Calculated properties

According to LAK, Ga3AlN3P in P3m1 has a formation energy of -0.55 eV per atom.
According to vdW-DF-C09, BaSrZnB2O6 in Cm (remark: doubtful: it includes the strain energy of another functional's geometry) has a formation energy of -2.77 eV per atom.
According to r²SCAN+D3(BJ), NaAlP2SeS5 in P1 has a formation energy of -0.79 eV per atom.
According to r²SCAN, HgPbSn2Te4 in P2/m has a formation energy of -0.26 eV per atom.
According to HSE, Mo2PtNi in Pmm2 has a formation energy of -0.11 eV per atom.
At the r²SCAN+D3(BJ)-ATM level, Mg2ScWSO5 in P1 shows a formation energy of -2.56 eV per atom.
According to SevenNet-l3i5 (machine-learned potential), Zr6CB5 in P4/mmm has a formation energy of -0.46 eV per atom.
At the PET-OMat-S (machine-learned potential) level, ZrPtCoZn in I-4m2 shows a formation energy of -0.56 eV per atom.
At the MS0 level, Sc4FeRu3 in Im-3m (remark: doubtful) shows a formation energy of -0.39 eV per atom.
At the DFT-LDA level, CoPt2Sn in P4/mmm (remark: not the ground state) shows a formation energy of -0.26 eV per atom.
According to GGA-PBEsol, Pt5Cd in P4/mmm has a formation energy of -0.09 eV per atom.
According to GGA-PBEsol, MgCd3SeS3 in R3m has a formation energy of -0.79 eV per atom.
According to PET-OMat-S (machine-learned potential), Ti2ZrVGe2 in P-4m2 has a formation energy of -0.48 eV per atom.
According to GGA-PBEsol, CaZr2Pt2 in I4/mmm has a formation energy of -0.81 eV per atom.
At the DFT-LDA level, MgGa2SeS2Te in P1 shows a formation energy of -0.79 eV per atom.
According to r²SCAN+rVV10, Pt3Cu in P63/mmc has a formation energy of -0.08 eV per atom.
At the vdW-DF-C09 level, Ca4ZnCd3Si4 in Imm2 (remark: doubtful: it includes the strain energy of another functional's geometry) shows a formation energy of -0.44 eV per atom.
At the SevenNet-0 (machine-learned potential) level, Ba2CeRuO6 in Fm-3m shows a formation energy of -2.53 eV per atom.
At the AM05 level, BaSr2O3 in Immm shows a formation energy of -2.81 eV per atom.
According to optPBE-vdW, SrCaCd2 in Fm-3m has a formation energy of -0.39 eV per atom.
At the OFR2 level, ZrRhNiCu in Pmmm shows a formation energy of -0.49 eV per atom.
At the RPA@r²SCAN level, ZrGaZn2 in I4/mmm (remark: doubtful: it includes the strain energy of another functional's geometry) shows a formation energy of -0.23 eV per atom.
According to HSE, La4Se3S3 in Pmc21 has a formation energy of -2.36 eV per atom.
At the AM05 level, ZrPd2Cu in I4/mmm shows a formation energy of -0.62 eV per atom.
At the r²SCAN+rVV10 level, rhenium ditelluride (ReTe2) in P63/mmc shows a formation energy of 0.18 eV per atom.
At the rev-vdW-DF2 level, Sr4GeTeI2 in P2/m shows a formation energy of -1.44 eV per atom.
According to DFT-LDA, Ti4S7O in P1 (remark: doubtful: it includes the strain energy of another functional's geometry) has a formation energy of -1.51 eV per atom.
At the HSE level, BaSr in Cmmm shows a formation energy of 0.01 eV per atom.
At the DFT-LDA level, Ti3As4 in Pnma (remark: doubtful: it includes the strain energy of another functional's geometry) shows a formation energy of -0.71 eV per atom.
According to rVV10, HfSn2S2Se4 in P3m1 has a formation energy of -0.72 eV per atom.
According to optB86b-vdW, CdAl4N4Te in R3m (remark: doubtful: it includes the strain energy of another functional's geometry) has a formation energy of -1.11 eV per atom.
According to PET-MAD-S 1.6 (machine-learned potential), CsAu2F3 in Immm has a formation energy of -1.26 eV per atom.